Calculated properties

At the DD-PBE0 level, F_i in a-InGaZnO4 (quench rate 3 K/ps) (site occupied as fluoride at defect charge -1, F shared by two Ga cations 2.00 and 2.05 Å away, electron chemical potential at the CBM, ½F2 reference state) (remark: a learned potential made the glass; not checked against measurements; one site in one model) shows a formation energy of the defect in the -1 charge state of -3.29 eV.

At the RPBE//rev-vdW-DF2 level, Al(Me-amd) adsorbed on Al-terminated θ-CuAl2(001) (Me-amd: N,N'-dimethylacetamidinate) (remark: the same calculation in rev-vdW-DF2 missed its lab check) shows an E_form using solid Al and CH4, NH3 and H2 gases as references of 4.93 eV.

According to r2SCAN+rVV10//rev-vdW-DF2, CHCHCCH adsorbed on Ru(10-15) (remark: the same calculation in rev-vdW-DF2 missed its lab check) has an energy of formation from CH4(g) and H2(g) of 3.48 eV.

According to HISS, one F atom replacing one O atom in a-Ga2O3 (O site originally coordinated by three Ga at 1.81, 1.87 and 1.92 Å, Fermi level at the CBM, relative to ½F2 and ½O2) (remark: a learned potential made the glass; not checked against measurements; one site in one model; includes a lasting rearrangement of the glass) has a formation energy of the defect in the -1 charge state of 0.00 eV.

At the HISS level, near-interfacial O_i defect in an a-HfO2/a-SiO2 stack (distance to interface 2 = 0.3 Å, in a-HfO2, CN(O) = 2 at q = +2, CN(Hf) = 1 and CN(Si) = 1 at q = -2, E_F - E_VBM(a-HfO2) = 0, μ referenced to O2 molecules) (remark: one site in one model; the defect moves or rebonds away from this site; not checked against measurements) shows a formation energy, charge state -1 of 3.91 eV.

According to rev-vdW-DF2, CCH2CH2CCCH2CHC adsorbed on the Ir(211) surface precovered with 3.7 × 10^14 O atoms/cm² (in-plane cell area 1.09 nm²) (remark: this method missed its lab check on clean surfaces; the layer rearranges into a higher form than its reference, and a lower one may exist) has an energy of formation from CH4(g) and H2(g) of 7.58 eV and a ΔE_ads relative to the clean surface (positive = weaker adsorption) of 1.53 eV.

According to HISS, F at an interstitial site in amorphous In-Ga-Zn oxide (In:Ga:Zn = 5:1:6 at. ratio) (fluoride site in the -1 state, F–cation distances 2.12 Å (Zn) and 2.12 Å (In), E_F at the CB edge, ref. ½F2) (remark: a learned potential made the glass; not checked against measurements; one site in one model) has a formation energy of the defect in the -1 charge state of -3.51 eV.

According to DD-PBE0, an interstitial O2 molecule in amorphous In-Ga-Zn oxide (In:Ga:Zn = 1:1:4) (at a site beside a void where it rests at charge 0 as a triplet O2 molecule, with O bonded to no metal, and O bonded to Zn at 2.30 Å, Fermi level at the conduction band minimum, against O2 gas) (remark: a learned potential made the glass; not checked against measurements, and a related check on crystals missed; without dispersion; one site in one model; includes a lasting rearrangement of the glass) has a formation energy of the defect in the 0 charge state of 1.21 eV and a formation energy of the defect in the -2 charge state of -0.73 eV.

According to rev-vdW-DF2, Ni(cyclo[CCHCHCHCH])(NO) adsorbed on Si-terminated NiSi2(111) (remark: this method missed its lab check) has a formation energy referenced to solid Ni and gas-phase CH4, NH3, H2O and H2 of 7.67 eV.

According to r²SCAN, a Si vacancy near the interface of coherently strained Si0.75Ge0.25 on a Si(001) substrate (4.8 Å into the Si0.75Ge0.25 from interface 1, at a site bonded to 4 Si, Fermi level at the VBM of Si0.75Ge0.25, against Si) (remark: one site in one model; a nearby site is lower; a lower state of another sort isn't counted; includes a wider rearrangement of the stack; not checked against measurements) has a formation energy, charge state -1 of 3.83 eV.

According to r2SCAN+rVV10//rev-vdW-DF2, Co(0001) with adsorbed SiHCH3 (remark: the same calculation in rev-vdW-DF2 missed its lab check) has an E_f [CH4(g)/SiH4(g)/H2(g) reference] of -1.07 eV.

At the r2SCAN+rVV10//rev-vdW-DF2 level, cyclo[CCHCH2CHCHCHCHCH] on the Si termination of IrSi(011) (axis setting b < a < c) (remark: the same calculation in rev-vdW-DF2 missed its lab check) shows an energy of formation from CH4(g) and H2(g) of 9.16 eV.

At the rev-vdW-DF2 level, CH2OH adsorbed on Si-terminated Mo5Si3(110) (remark: this method missed its lab check) shows an E_f [CH4(g)/H2O(g)/H2(g) reference] of 0.87 eV.

According to RPBE//rev-vdW-DF2, Rh(211) with adsorbed Rh(CH2CHCH) (remark: the same calculation in rev-vdW-DF2 missed its lab check) has a formation energy referenced to solid Rh and gas-phase CH4 and H2 of 3.37 eV.

At the optB88-vdW//rev-vdW-DF2 level, cyclo[CH(SiH2)CHCHCHCH] adsorbed on Co/Si-terminated CoSi(100) (remark: the same calculation in rev-vdW-DF2 missed its lab check) shows an E_f [SiH4(g)/CH4(g)/H2(g) reference] of 3.65 eV.

At the rev-vdW-DF2 level, SiIN(C(CH3)(NCH(CH3)2))(CH(CH3)2) adsorbed on Ni/Si-terminated NiSi(111) (remark: this method missed its lab check; the surface itself rearranges) shows a formation energy referenced to gas-phase CH4, NH3, SiH4, HI and H2 of 3.43 eV.

According to r²SCAN, N on O's site in amorphous In-Ga-Zn oxide (In:Ga:Zn = 3:2:1) (at an O site originally bonded to Ga at 1.88 Å, Zn at 2.15 Å, In at 2.17 Å, Ga at 2.25 Å, Fermi level at the conduction band minimum, against ½N2 and ½O2) (remark: a learned potential made the glass; not checked against measurements, and a related check on crystals missed; one site in one model) has a formation energy of the defect in the +1 charge state of 5.65 eV and a formation energy of the defect in the -1 charge state of 3.55 eV.

According to HSE, the N_O defect in a-In-Ga-Zn-O with a cation ratio of In:Ga:Zn = 1:1:2 (E_F at CBM, vs. ½N2 and ½O2, original O-site coordination: 1 Zn (1.97 Å) + 3 In (2.12, 2.17, 2.30 Å)) (remark: a learned potential made the glass; not checked against measurements, and a related check on crystals missed; one site in one model) has a formation energy of the defect in the +1 charge state of 5.62 eV and a formation energy of the defect in the -1 charge state of 3.66 eV.

According to HSE, an O vacancy near the interface of orthorhombic Hf0.5Zr0.5O2(100) on amorphous SiO2 (5.9 Å into the orthorhombic Hf0.5Zr0.5O2 from interface 1, at a site bonded to 1 Hf + 2 Zr, Fermi level at the VBM of orthorhombic Hf0.5Zr0.5O2, against O2 molecules) (remark: one site in one model; not checked against measurements) has a formation energy, charge state +2 of -1.25 eV, a formation energy, charge state +1 of 2.39 eV, a formation energy, charge state 0 of 6.47 eV, a formation energy, charge state -1 of 11.53 eV and a formation energy, charge state -2 of 16.66 eV.

At the DD-PBE0 level, interstitial O in non-crystalline In-Zn oxide of metal ratio In:Zn = 1:1 (at a site where it rests at charge 0 as a peroxide ion, with O bonded to Zn at 2.01 Å, Zn at 2.09 Å, In at 2.22 Å, and O bonded to In at 2.15 Å, In at 2.46 Å, Fermi level at the conduction band minimum, against ½O2) (remark: a learned potential made the glass; not checked against measurements, and a related check on crystals missed; one site in one model) shows a formation energy of the defect in the 0 charge state of 0.82 eV and a formation energy of the defect in the -2 charge state of -1.34 eV.

At the rev-vdW-DF2 level, SiCl2I adsorbed on Si-terminated TaSi2(10-12) (remark: this method missed its lab check) shows a formation energy relative to HCl(g), SiH4(g), HI(g) and H2(g) of -3.49 eV.

At the optB88-vdW//rev-vdW-DF2 level, CH3C(CH)(CH2)NH2/β-Mo2N(001) (mixed Mo/N termination) (remark: the same calculation in rev-vdW-DF2 missed its lab check) shows an E_f [CH4(g)/NH3(g)/H2(g) reference] of 1.86 eV.

At the r2SCAN+rVV10//rev-vdW-DF2 level, SiBr adsorbed on Si-terminated C54-TiSi2(111) (remark: the same calculation in rev-vdW-DF2 missed its lab check) shows an E_f [SiH4(g)/HBr(g)/H2(g) reference] of -0.97 eV.

According to DD-PBE0, interstitial N2 in a-In2O3 (site next to a void, relaxing at q = 0 to an N2 molecule with no N–metal bonds, Fermi level at the CBM, referenced to gas-phase N2) (remark: a learned potential made the glass; not checked against measurements; without dispersion; one site in one model) has a formation energy of the defect in the 0 charge state of 1.52 eV.